| Compound | Symmetry | Theory | Result |
|---|---|---|---|
| YPdSn | P-62m | r²SCAN | interband ε2 (0.5 eV) 16; interband ε2 (0.75 eV) 9.2; interband ε2 (1 eV) 22; interband ε2 (1.25 eV) 37; interband ε2 (1.5 eV) 34; interband ε2 (2 eV) 15 |
| MgNbVO6 | P42nm, #102 | r²SCAN | electron mass (in the ab plane) 4.0 m_e; electron mass (along c) 1.6 m_e |
| Ba2InTeO6 | Fm-3m, #225 | r²SCAN | states at the Fermi level per eV per atom of its element (Ba 5d) 0.002; states at the Fermi level per eV per atom of its element (In 5s) 0.061; states at the Fermi level per eV per atom of its element (In 5p) 0.069; states at the Fermi level per eV per atom of its element (Te 5s) 0.28; states at the Fermi level per eV per atom of its element (Te 5p) 0.014; states at the Fermi level per eV per atom of its element (O 2p) 0.084 |
| YPt2GeSi | P4/nmm, #129 | r²SCAN | unscreened plasma energy of free electrons 4.89 eV; least unscreened plasma energy over polarisations 3.36 eV; lowest plasmon 18.00 eV; plasmonic quality −ε1/ε2 at 633 nm 0.35; sunlight absorbed by an opaque piece 41 %; daylight through a 10 nm film 37 % |